Simulation summary

3R-NbS2 / rev-vdW-DF2 / formation enthalpy: -1.13 eV atom⁻¹ [lab value: NbS2 (phase not stated): formation enthalpy = -356 kJ/mol (298.15 K)]
GaGe2Si4As (R3m), temperature: 300 / r²SCAN / r2SCAN-BTE phonon thermal conductivity at 300 K, maximised over all directions: 59.51 W/mK / lattice contribution to the thermal conductivity at 300 K (directional average, single isotope per element, r2SCAN + BTE): 59.35 W/mK / relative weight of four-phonon processes in the scattering of heat-conducting phonons at 300 K (r2SCAN Boltzmann transport): 9.6 % / MFP below which phonons contribute 50% of κ_lat at 300 K (r²SCAN, BTE): 242.9 nm / r2SCAN phonon thermal conductivity in the a direction at 300 K from Boltzmann transport theory: 59.51 W/mK / b-axis κ_l at T = 300 K obtained by solving the BTE with the r²SCAN functional: 59.51 W/mK
HfZr3Cu4 (P4mm) / r²SCAN / magnetization M: 0.00 μB per atom
Re8CuAl5 (P4/nmm) / r²SCAN / shear modulus: 145 GPa / Young's modulus E: 366 GPa